{"formula": "Mg4ZnIn3", "sg": "P4/mmm", "xc": "r²SCAN", "absorption of a small sphere in water (400 to 700 nm) [μm²/μm³]": 6.1, "absorption of a small sphere in water (700 to 1350 nm) [μm²/μm³]": 2.4}
{"formula": "K2CeCu2Se4", "sg": "C2/m", "xc": "r2SCAN+rVV10", "quadrupole coupling size (Cu) [MHz]": 6.30, "highest NQR line (Cu) [MHz]": 3.52}
{"formula": "NaAcOsO6", "sg": "P312", "xc": "r2SCAN+SOC", "valence spin splitting [meV]": 80, "conduction spin splitting [meV]": 3, "conduction spin splitting coefficient α [eV Å]": 0.10}
{"formula": "C10H8Br2CuN2", "sg": "C2/c", "xc": "r2SCAN+rVV10", "other spins edge below the valence band top [eV]": 0.17, "other spins edge above the conduction band bottom [eV]": 0.55}
{"formula": "Cs3Bi2PuS6", "sg": "C2/m", "xc": "r2SCAN+rVV10 shifted to the HSE06 gap", "theoretical onset above band gap [eV]": 0.87, "onset of direct absorption at 10 per μm [eV]": 4.07, "direct absorption at 589 nm [per μm]": 0.00, "efficiency of an ideal solar cell 0.5 μm thick by direct absorption [%]": 4.1}
{"formula": "Sc2HfIr", "sg": "Cmcm", "xc": "r²SCAN", "states at the Fermi level per eV per atom of its element (Sc 3d)": 0.69, "states at the Fermi level per eV per atom of its element (Hf 5d)": 0.87, "states at the Fermi level per eV per atom of its element (Ir 5d)": 0.23}
{"formula": "Ba2Cu2AlF11", "sg": "P32", "xc": "r2SCAN shifted to the HSE06 gap", "refractive index at long wavelengths": 1.49, "electronic permittivity": 2.21, "refractive index at 589 nm": 1.49, "birefringence at long wavelengths": 0.009, "birefringence at 589 nm": 0.009, "Abbe number": 91}
{"formula": "Fe3Rh4Sn", "sg": "P4/mmm", "xc": "r²SCAN", "magnetisation [T]": 0.40, "spin polarisation at Fermi level [%]": -38}
{"formula": "C16H28N2O4", "sg": "P-1", "xc": "r2SCAN+rVV10", "electron density of states mass [m_e]": 15, "effective density of conduction states at 300 K [per cm³]": 1.4e+21, "distance to the next conduction band [eV]": 0.60, "hole mass [m_e]": 42, "hole density of states mass [m_e]": 15, "effective density of valence states at 300 K [per cm³]": 1.5e+21}
{"formula": "LiSmSn", "sg": "P63mc", "xc": "r²SCAN", "reflectance (450 nm) [%]": 38, "reflectance (550 nm) [%]": 47, "reflectance (633 nm) [%]": 51, "reflectance (650 nm) [%]": 50}
{"formula": "TiV4W", "sg": "F-43m", "xc": "r²SCAN", "remark": "metallic, and in good metals electrons carry most of the heat", "bulk over shear modulus": 5.92, "longitudinal sound speed [km/s]": 5.43, "transverse sound speed [km/s]": 2.01, "mean sound speed [km/s]": 2.29, "Debye temperature [K]": 281, "minimum lattice thermal conductivity [W/(m K)]": 0.89}
{"formula": "HfN", "sg": "P63/mmc", "xc": "r²SCAN", "colour CIELAB (L*)": 85, "colour CIELAB (a*)": 0.00, "colour CIELAB (b*)": 8, "colour CIELAB (C*)": 8}